Computed values

Task: estimate the AM05 result for Ba substituting for K in KCu4Se3 in P4/mmm (1 in 4).
Answer: average DOS within approximately ±0.4 eV of the Fermi level 0.382 states/eV per atom

Q: What does DFT (PBEsol) give for La_Y in Y₂NP in R3̄m (1 out of 14)?
A: The a is 3.675 Å, the c lattice constant is 18.59 Å, the mean dopant–neighbour distance over the 6 closest atoms is 2.706 Å and the atomic volume change ΔΩ/Ω_0 is 1.706 %.

Task: estimate the PET-MAD-S 1.6+D3(BJ) (machine-learned potential) result for neutral v_Zn in ordered Cd₀.₅Zn₀.₅Te in P3m1 (relative to the pure elements, supercell of 36 atoms).
Answer: E_f 2.27 eV

Task: estimate the PBE0@PBE result for a two-dimensional (2D) nanosheet of 2H-GaS (N = 2 layers).
Answer: electron affinity χ 3.27 eV

Q: What does PBEsol+D3(BJ) give for neutral v_As in Ga₂AsBi in P4̄m2 (relative to the pure elements, supercell of 32 atoms) (remark: doubtful: it includes the strain energy of another functional's geometry)?
A: The E_f is 2.94 eV.

Q: What does PET-OMat-S (machine-learned potential) give for a neutral Ni-on-Co antisite (next to 6 Co, 4 Mn and 2 Ni) in MnCo2Ni in Pmm2 (32-atom cell, from the pure elements)?
A: The E_f is -0.14 eV.

Q: What does DFT (PBEsol) give for the (100) AgSrSF surface in P4/nmm (6.1-Å-thick slab)?
A: The electron affinity χ is 3.05 eV.

When unstrained ZnTe (F-43m) is measured, the band gap is 2.26 eV (298 K).
Task: estimate the PBE+D3 result for ZnTe in I-4m2 (under -1.2% of biaxial strain in the (001) plane).
Answer: computed largest energy gap near the Fermi level 1.183 eV and computed HOMO-LUMO gap 1.183 eV